First-principles data

Crystal & System & Theory & Outward z-displacement of SiH$_2$ at time 220.36 fs [Å] \\
\hline
Si(100)-(2×1), with one H on each dimer atom, then modified (added HCl: 0.8 per nm²) & recoil ejection of SiH2 from the surface, kick along the outward normal to the group SiH2 as a whole, which has 2 Si-Si bonds to the surface and whose Si lies 1.78 Å below the highest atom, 1.18 nm² cell at 0 K, one trajectory after a recoil of 6.438 eV & r2SCAN molecular dynamics & 3.51 \\